DFT results

- bare Cu(100), reaction HfCl4 → HfCl3* + Cl* at a full inhibitor layer of aniline (bound by aniline → C6H6N* + ½ H2; 3.9 per nm²), less one molecule per cell,, 1.01 nm² cell, gas at 10 Pa: transition-state theory on optB88-vdW//r2SCAN+rVV10 (remark: not checked against measurements; the product can fall back, so it assumes a further step that takes 1 s; with estimated vibrations) lg(r_net / s⁻¹) per site, competing pathways excluded, T = 150 °C -6.9, lg(r_net / s⁻¹) per site, competing pathways excluded, T = 250 °C -5.4, lg(r_net / s⁻¹) per site, competing pathways excluded, T = 350 °C -4.4
- isolated Ni adatom on clean Ta-terminated θ-TaN(0001): transition-state theory on RPBE with rev-vdW-DF2's prefactor (remark: the same calculation in r2SCAN+rVV10 missed its lab check on barriers) k_hop per path along the easiest direction (T = 25 °C) 1.9e+07 s⁻¹, k_hop per path along the easiest direction (T = 100 °C) 2.1e+08 s⁻¹, k_hop per path along the easiest direction (T = 250 °C) 3.2e+09 s⁻¹, k_hop per path along the easiest direction (T = 400 °C) 1.5e+10 s⁻¹
- amorphous Ga-Zn mixed oxide with a molar Ga-to-Zn ratio of 1:2, Zn atom (bonded to 4 O; 3.71 Å from the defect) at interstitial H (charge -1; as a hydroxyl; nearest metals Ga at 2.3 Å, Ga at 2.5 Å, Ga at 2.6 Å, Zn at 3.1 Å and Zn at 3.1 Å): HSE06 on r2SCAN geometries (remark: such values missed their lab check; a learned potential made the glass; metals trap two of the electrons, and in HSE06 such forms are almost never as stable as charge +1) ⁶⁷Zn quadrupole coupling C_Q (eQV_zz/h) 15.9 MHz
- InGaZnO4 [P2/m], Li replacing Zn, Ga and Zn ordered in rows, charge +1, spin 1, about C1 symmetry, nucleus: O with 1 Ga at 1.91 Å, 1 Li at 1.97 Å and 1 Zn at 2.03 Å, with the most spin, mean of 2 alike: HSE06 isotropic ¹⁷O HFCC -25.7 MHz, ¹⁷O anisotropic HFCC A_aniso (A∥ = A_iso + 2A_aniso) -62.2 MHz, ¹⁷O NQCC -13.0 MHz, electric field gradient asymmetry parameter 0.39, spin density integrated over the atom's Voronoi cell 0.817 electrons, spin-up minus spin-down s occupation in the atom's PAW sphere 0.012 electrons
- the gas-phase reaction GaMe3(OH2) → GaMe3 + H2O: a collision-limit estimate on ωB97M-V//PBE0-D3(BJ) (remark: not checked against measurements; at the collision or kT/h limit) common logarithm of an upper bound on the high-pressure-limit rate constant in s⁻¹ at 400 °C 13.1
- bare W(110), reaction [S]* + Ta(NtBu)(NMe2)3 → NMe2* + [S]Ta(NtBu)(NMe2)2* (Ta(NtBu)(NMe2)3 = (tert-butylimido)tris(dimethylamido)tantalum) at a full inhibitor layer of butanethiol (bound by BuSH → C4H9* + S* + ½ H2; 2.7 per nm²), 1.48 nm² cell: r2SCAN+rVV10 (remark: not checked against measurements; from a constrained structure, not a true saddle) transition-state energy referenced to the reactants at infinite separation 1.29 eV, reaction barrier from the adsorbed state 2.21 eV
- reaction MoO(PhMe)* → Mo(PhMe)* + O* on Mo(110): harmonic transition-state theory on rev-vdW-DF2 (remark: this method missed its lab check on barriers; the saddle has no imaginary mode on a rigid slab) base-10 logarithm of the forward reaction rate constant in s⁻¹ at 200 °C 4.5, base-10 logarithm of the forward reaction rate constant in s⁻¹ at 300 °C 6.0, base-10 logarithm of the forward reaction rate constant in s⁻¹ at 400 °C 7.1, log10 of the reverse reaction rate per site in s⁻¹ at unit coverages and 300 °C 4.7
- GeF2⁺ + O + 2e⁻ channel in electron ionization of gaseous GeOF2: ωB97M-V//ωB97X-D3(BJ) (remark: not checked against measurements; unsure, as CCSD(T) disagrees) thermodynamic threshold (T = 0 K) 14.27 eV